DFT results

When an Al-for-Si substitution (site 1 of 5) in ordered Si2.5Ge0.5N4 in Pm (1 out of 10) is calculated with PBE, the cell parameter a is 7.796 Å, the unit cell dimension b is 2.968 Å, the c-axis length is 7.789 Å, the mean distance between the dopant and its 4 nearest neighbours is 1.837 Å and the ΔV_atom/V_atom is 1.715 %. We ran PBE on BaSrTi2O6 in Imm2 and found that its cell parameter a is 5.694 Å, its unit cell dimension b is 7.924 Å and its c-axis length is 5.732 Å. When HgZnSeTe in R3m is calculated with r2SCAN, the cell parameter a is 4.348 Å and the c-axis length is 21.23 Å. When a N-for-O substitution (4-fold site) in LiMnVO4 in Cmcm (x_N = 12.5%) is calculated with r2SCAN (remark: not the ground state), the cell parameter a is 5.694 Å, the unit cell dimension b is 8.442 Å, the c-axis length is 6.297 Å, the average distance from the dopant site to its nearest neighbor is 1.770 Å and the ΔV_atom/V_atom is -3.071 %. We ran PBE on ordered CoGe0.25Si0.75 in R3 and found that its cell parameter a is 6.336 Å and its c-axis length is 7.819 Å. We ran rev-vdW-DF2 on SnGeSe2 in Pmc21 and found that its cell parameter a is 4.033 Å, its unit cell dimension b is 4.441 Å, its c-axis length is 11.35 Å, its crystallographic density D_x is 5.708 g/cm^3, its nearest-neighbor distance averaged over all atoms is 2.636 Å and its mean interlayer d-spacing is 5.673 Å. We ran r2SCAN on Al in Fm-3m and found that its cell parameter a is 3.994 Å, its crystallographic density D_x is 2.813 g/cm^3, its nearest-neighbor distance averaged over all atoms is 2.824 Å and its avg. distance from Al to its 12 NNs is 2.824 Å. As measured, Al (Fm-3m) has a = 4.05 Å (298 K, 99.996% purity) and a density of 2.7 g/cm³ (cubic, 293 K). We ran PBE on Ag substituting for Ni in Hf2PtNiGe2 in P-4m2 (1 in 4) and found that its cell parameter a is 4.293 Å, its c-axis length is 6.116 Å, its mean distance between the dopant and its 8 nearest neighbours is 2.692 Å and its ΔV_atom/V_atom is 2.296 %.